First-principles data

SiTe (Cmc2₁, no. 36)
functional: r2SCAN+rVV10
largest principal value of the r2SCAN BTE lattice thermal conductivity tensor at 300 K: 13.88 W m-1 K-1

ZrTi₂PdO (Cmcm, no. 63)
functional: DFT-r2SCAN
magnetic moment: 0.00 μB per atom